Computed values

## gas-phase electron-impact dissociative ionization e + SeOCl2 → SeCl2⁺ + O + 2e
PBE0-D3(BJ)//ωB97X-D3(BJ) results
remark: not checked against measurements
0 K thermochemical limit for the reaction: 12.78 eV

## product complex of the gas-phase ligand exchange Rh(Me-amd)(CO)2 + AlH3 → RhH(CO)2 + AlH2(Me-amd), singlet; Me-amd: N,N'-dimethylacetamidinate
PBE0-D3(BJ)//ωB97X-D3(BJ) results
remark: not checked against measurements
relative enthalpy ΔH at 298 K (isolated reactants taken as zero): -254.0 kJ mol⁻¹

## Hf(NMe2)4 adsorbed on bare InP(110), coverage 0.68 per nm², intact
r2SCAN+rVV10 results
E_def(surface): 0.38 eV
molecular deformation energy on adsorption: 1.26 eV
ΔE_int of the deformed adsorbate and slab: -3.75 eV
nonlocal dispersion component of E_ads: -0.82 eV

## otherwise clean, siloxane-terminated (0001) surface of α-quartz SiO2 at an adsorbed HBr coverage of 4.9 nm⁻², reaction HBr(g) → HBr(surface, split or whole), 1.44 nm² cell
r2SCAN+rVV10 results
remark: not checked against measurements; a rebuilt layer, which a real surface needn't reach
average ΔE of reaction over the coverage range from zero to the present coverage: -0.74 eV
mean energy change of the reaction on going from 3.5 nm⁻² to this coverage: -0.82 eV

## gas-phase dissociation TiCl4(SMe2)⁻ → TiCl4⁻ + Me2S
ωB97M-V//ωB97X-D3(BJ) results
remark: not checked against measurements; far from the other functionals
reaction energy for dissociation at 0 K: 0.35 eV

## formation of ScBr2 and HBr from ScBr3 and a free H atom via gas-phase abstraction
ωB97X-D3(BJ) results
ΔS_rxn at 298 K and 1 bar: 34.9 J/(mol K)
ΣZPE(products) − ΣZPE(reactants): 12.8 kJ mol⁻¹

## interstitial H atom in the vicinity of the a-HfO2/a-InGaZn4O7 interface, 1.8 Å into the amorphous HfO2 from interface 1, bonded to 1 O at charge +1, bonded to 1 Ga + 1 Zn at charge -1, Fermi level at the VBM of amorphous InGaZn4O7, against H2 molecules
hybrid DFT (HSE06) results
remark: one site in one model; not checked against measurements
formation energy for a defect charge of +1: -2.92 eV

## In(SH)(g) + e⁻ → In(g) + SH⁻(g)
r2SCAN-D4//ωB97X-D3(BJ) results
remark: not checked against measurements
0 K thermochemical limit for the reaction: 1.00 eV

## gaseous MoO2S, name: dioxosulfidomolybdenum
binary-encounter-Bethe (BEB) theory on Hartree-Fock orbitals with an ωB97M-V threshold results
remark: not checked against measurements; Hartree-Fock's electronic state may differ from DFT's
σ_max (total electron-impact ionization): 10.0 Å²
E(σ_max) for electron-impact ionization: 79 eV

## Pca2₁ ZrO2 with 6.25% Si on the cation sites, (001) film at -1% biaxial strain, one quasi-random Zr30Si2O64 cell
DFT (LDA) results
remark: not checked against measurements
one third of the trace of the static dielectric tensor at fixed strain: 25.9
clamped out-of-plane dielectric constant of the film (static): 31.1
mean high-frequency relative permittivity: 5.37
static dielectric constant along the long a axis at fixed strain: 19.4
constant-strain static dielectric constant, b-axis component: 27.2
static dielectric constant along the polar c axis at fixed strain: 31.1

## bare a-InGaZnO4 surface, C atom (in a molecule with no bond to the surface; bonded to H and 3 F) of intact adsorbed CHF3, coverage 0.86 per nm²
PBEsol ΔSCF on r2SCAN+rVV10 geometries results
remark: not checked against measurements; one small patch, and a learned potential made the glass; less sure, as electrons probably drifted into a level that the hole pulls down
C 1s core-electron binding energy shift (ΔCEBE) from C attached to H and 3 F in gaseous CHF3: -0.90 eV

## amorphous multicomponent oxide with In, Ga and Zn cations in a mole ratio of 3:1:2, H atom (neighbours In at 1.79 Å (which has 5 O); nearest O at 2.85 and 2.90 Å) at an O vacancy holding one H (charge +1; as H on metal; the missing O was bonded to 3 In; nearest metals In at 2.0 Å, In at 2.3 Å, In at 2.5 Å, Zn at 3.6 Å and In at 3.7 Å)
HSE06 on r2SCAN geometries results
remark: such values missed their lab check, which had only other elements; a learned potential made the glass
²H quadrupole coupling constant C_Q: 0.053 MHz
η_Q: 0.08